[r2SCAN+rVV10] AgBi3S5 [C2/m]: density = 6.76 g/cc, decomposition energy (negative if stable) = -2 meV/atom, atomization energy per atom = 3.31 eV/atom [lab value: density = 6.8 g/cm³ (pavonite, synthetic)]
[r2SCAN+rVV10] Y3BiO4Br4 [P4mm]: shear modulus = 29.2 GPa, Young's modulus = 70.8 GPa
[r2SCAN+U] Co2O(PO4) [Imma]: enthalpy of formation = -1.80 eV/atom
[r2SCAN+U] CoRhCl6 [C2]: density = 3.34 g/cc, decomposition energy (negative if stable) = 31 meV/atom, electronic density of states at the Fermi level N(EF) = 0.71 per eV per atom
[DFT-r2SCAN] LaSb5O12 [R-3m]: enthalpy of formation = -1.88 eV/atom
[r2SCAN+rVV10] Ca2Yb2Sb2O [I4/mmm]: shear modulus = 39 GPa, Young's modulus = 96 GPa
[DFT-r2SCAN] CoPd2Te2 [Ibam]: enthalpy of formation = -0.23 eV/atom
[PBEsol+DMFT at 600 K] Li2FeO3 [P-1]: proportion of states on the magnetic ions at that gap's poorer edge = 47 %
[r2SCAN+U+rVV10] RbCoO2 [P21/c]: computed band-gap energy = 1.61 eV
[r2SCAN+rVV10] MnO(SO4) [C2/c]: largest site-resolved magnetic moment = 2.14 Bohr magnetons, saturation magnetisation μ_0M_s = 0.00 T, lowest energy among non-FM spin configurations, referenced to FM = -107 meV per magnetic atom
[r2SCAN+rVV10] (H3O)2NaAl3F12 [P63/mmc]: density = 2.49 g/cc, decomposition energy (negative if stable) = 9 meV/atom, atomization energy per atom = 4.55 eV/atom
[r2SCAN+rVV10] Cs2KCuF6 [Fm-3m]: density = 4.59 g/cc, decomposition energy (negative if stable) = -50 meV/atom, atomization energy per atom = 3.85 eV/atom